Simulation summary

- Si(111):H with one H per top Si, etch step (*Si)Si(OH)3 + H2O(g) → *SiH + Si(OH)4(g) (H2O breaking the last Si-Si back bond), 1.15 nm² surface cell: ωB97M-V//r²SCAN+rVV10 with a CCSD(T) cluster correction (remark: r2SCAN+rVV10 missed its lab check on barriers; the reference surface relaxed to a lower form) E(TS) − E(adsorbed state) 1.51 eV, ETS − E_separated reactants 1.06 eV, ETS − E_products(ads) 2.20 eV
- Si vacancy with added 2 H near the interface of SiO2 on the polar faces of 4H-SiC, 3.2 Å into the 4H-SiC from its (0001) silicon-face interface with SiO2 (interface 1): HSE06 (remark: one site in one model; this method missed its lab check) C-13 Fermi-contact coupling constant of the atom with the highest spin density, charge state -1 94.7 MHz
- reaction MoCp(CO)2(NO)* → Mo(cyclo[CCHCHCHCH])(CO)2(NO)* + H* on Mo(110): harmonic transition-state theory on rev-vdW-DF2 (remark: this method missed its lab check on barriers; it probably has a faster way to split) log10(kf/s⁻¹) at 200 °C -7.2, log10(kf/s⁻¹) at 300 °C -3.7, log10(kf/s⁻¹) at 400 °C -1.3, log10 of the reactive sticking coefficient at 300 °C 0.0
- gas-phase dissociative ionization e⁻ + SbH2(OiPr) → SbH2 + OiPr⁺ (rearranged) + 2 e⁻: PBE0-D3(BJ)//ωB97X-D3(BJ) (remark: not checked against measurements) 0 K thermochemical limit for the reaction 8.26 eV
- fluorite-type PtIn2: PBEsol a-axis lattice constant 6.373 Å; vs experimental value: a = 6.353 Å (fluorite)
- amorphous InGaZnO4 quenched at 270 K/ps, O atom (bonded to 2 In, 1 Ga and 1 Zn; 3.39 Å from the defect) at interstitial H (charge -1; as a hydroxyl; nearest metals Zn at 2.4 Å, Ga at 2.4 Å, Ga at 2.5 Å, In at 2.7 Å and Zn at 2.7 Å): r²SCAN (remark: not checked against measurements; a learned potential made the glass; the structure isn't a minimum in HSE06; it may ionize in a larger cell; metals trap two of the electrons, and in HSE06 such forms are almost never as stable as charge +1; without the cell's charged background, about 0.2 eV higher per unit of positive charge; with the core hole its sign may differ) initial-state O 1s core-level shift (CLS) from the mean O binding energy in the defect-free film -0.14 eV, initial-state ΔBE(O 1s) vs. the same atom without the defect 0.05 eV
- the gas-phase dissociative electron attachment e⁻ + MeCpH → MeCp⁻ + H, parent molecule: 1-methylcyclopentadiene: r²SCAN-D4//ωB97X-D3(BJ) (remark: not checked against measurements) 0 K thermochemical limit for the reaction 1.69 eV
- RhCl3* + SiH3* → RhCl2* + SiH3Cl* on Si-terminated RhSi(011) (MnP-type, b < a < c): optB88-vdW//rev-vdW-DF2 (remark: the same calculation in rev-vdW-DF2 missed its lab check; further bonds break past the saddle; the top lies below the separated reactants or products) Ea relative to separately adsorbed reactants 0.21 eV
- gas-phase dissociative ionization e⁻ + BHMeCl → BMeCl + H⁺ + 2 e⁻: B2GP-PLYP-D3(BJ)//ωB97X-D3(BJ) (remark: not checked against measurements) 0 K thermochemical limit for the reaction 17.94 eV
- elementary step SiF* + H* → HF* + Si* on TaSi2(10-12) with Si termination: rev-vdW-DF2 transition-state F–Si bond length for the bond being broken 2.04 Å, transition-state F–H distance for the bond being formed 1.06 Å, magnitude of the imaginary frequency at the transition state in the rigid-slab approximation 244 1/cm, net atomic Bader charges summed over the adsorbate in the transition state -0.24 e, ZPE difference between transition state and initial state -0.04 eV
- gaseous TeH(iPr), name: hydrido(isopropyl)tellurium: B2GP-PLYP-D3(BJ)//ωB97X-D3(BJ) (remark: not checked against measurements) vertical ionisation energy (VIE) 8.09 eV, adiabatic ionisation energy 8.04 eV, AEA to a weakly bound anionic complex of fragments 0.07 eV, vertical detachment energy (VDE) of the anion as a loosely bound fragment complex 2.08 eV
- molybdenum interstitial in amorphous GeSe2, net charge +3, Fermi energy at midgap, cell average over ground-state sites: PBEsol on r²SCAN geometries (remark: not checked against measurements; a learned potential made the glass; the guest binds to a flaw of the glass in some cells; the glass settled further in some cells) incorporation energy with respect to bulk Mo 1.88 eV, solution energy relative to a free Mo atom -5.23 eV
- protolytic elimination of HF from HfF4 + HCl to form HfClF3 in the gas phase: ωB97X-D3(BJ) entropy change from separated reactants to the transition state on the singlet potential energy surface at 298 K and 1 bar -129.8 J/(mol K), ZPE(TS) − ΣZPE(isolated reactants) for the singlet path 1.3 kJ/mol
- reaction HCOOH* → HCO* + OH* on Ru(10-15) precovered with 0.6 cymene per nm², 1.69 nm² cell, cymene: p-cymene: harmonic transition-state theory on rev-vdW-DF2 (remark: this method missed its lab check on clean surfaces' barriers; the search may have missed a lower arrangement of the layer) log10 of the reverse reaction rate per site in s⁻¹ at unit coverages and 300 °C -0.4
- Cl-terminated Ge(001)-(2×1), neutral P atom on Ge's site, 1.28 nm² surface cell: r²SCAN+rVV10 ⟨d(P–host)⟩ for the bonds of P in the top atomic layer 2.42 Å, mean P–host bond length d_avg at a site in the second atomic layer 2.42 Å, mean length of the P atom's bonds to the host (in the third atomic layer (between the dimer rows)) 2.44 Å, mean length of the P atom's bonds to the host (in the third atomic layer (under a dimer row)) 2.40 Å, mean length of the P atom's bonds to the host (in the fourth atomic layer (between the dimer rows)) 2.44 Å, mean length of the P atom's bonds to the host (in the fourth atomic layer (under a dimer row)) 2.40 Å
- MoOI4 on Si-terminated Mo3Si(110): detailed balance with unit sticking on r²SCAN+rVV10//rev-vdW-DF2 (remark: the same calculation in rev-vdW-DF2 missed its lab check on binding energies) log10 of the thermal desorption rate constant k_des in s⁻¹ at 200 °C -29.6, log10 of the thermal desorption rate constant k_des in s⁻¹ at 300 °C -21.2, log10 of the thermal desorption rate constant k_des in s⁻¹ at 400 °C -15.4
- gaseous YCl: ωB97M-V//PBE0-D3(BJ) ET − ES 70.5 kJ/mol
- MoP in P-6m2, H migration by the interstitial mechanism, at the highest saddle for diffusion along [001], H next to 2 P and 2 Mo: r²SCAN (remark: rough, from a coarse k-mesh) relaxation volume ΔV_rel 2.5 Å³
- gas-phase ion-pair formation e⁻ + Rh(C5Me5)(CO)2 → Rh(CO)2⁻ + C5Me5⁺ + e⁻: B2GP-PLYP-D3(BJ)//ωB97X-D3(BJ) (remark: not checked against measurements) 0 K thermochemical limit for the reaction 8.37 eV
- O2* dissociation to 2 O* on the Ir(111) surface covered with 1.2 EtCp per nm², surface cell area 1.61 nm²: harmonic transition-state theory on RPBE//rev-vdW-DF2 (remark: any barrier to entering the layer is left out) log10(reaction probability per collision from the gas) at 300 °C, site blocking by the layer ignored 0.0
- gas-phase reaction Al(NEtMe)3 → AlH(NEtMe)2 + MeN=CHMe: transition-state theory on r²SCAN-D4//PBE0-D3(BJ) (remark: not checked against measurements; the saddle lies below the separated products) lg(k∞/s⁻¹) at T = 200 °C -2.5, lg(k∞/s⁻¹) at T = 300 °C 0.2, lg(k∞/s⁻¹) at T = 400 °C 2.1
- an isolated pair of neutral Sb and Ta atoms, lowest electronic state found, the interaction energy over the bare nuclei's repulsion: scalar-relativistic r²SCAN (remark: not checked against measurements; lacks spin-orbit coupling, which matters here) screening function at r = 1.1 Å 0.00382, screening function at r = 1.2 Å 0.00274, screening function at r = 1.3 Å 0.00197, screening function at r = 1.4 Å 0.00139, screening function at r = 1.5 Å 0.000980, screening function at r = 1.6 Å 0.000680
- anatase TiO2, Ir_Ti defect: r²SCAN r_min(Ir–O), charge state q = +5 1.83 Å, Ir off-site displacement, q = +5 0.01 Å, r_min(Ir–O), charge state q = +4 1.82 Å, Ir off-site displacement, q = +4 0.08 Å, r_min(Ir–O), charge state q = 0 1.93 Å, Ir off-site displacement, q = 0 0.05 Å
- Si0.5Ge0.5(100) 2×1 with a single Cl bonded to each dimer atom, etch step Cl2(g) → Cl (near the surface, with no covalent bond to it) + Cl (on a further Si), with none of the surface's bonds parted (the first reaction of Cl2 near the Si-Si back bond of (*Si)SiCl3; once the site has reacted with 2 Cl2), 1.22 nm² surface cell: rev-vdW-DF2//r²SCAN+rVV10 (remark: not checked against measurements; includes the strain of a crowded layer; one random arrangement of the alloy) binding energy of the reactant on the surface before reaction (negative if bound) -0.19 eV, ΔE from the separated reactants to the product 0.73 eV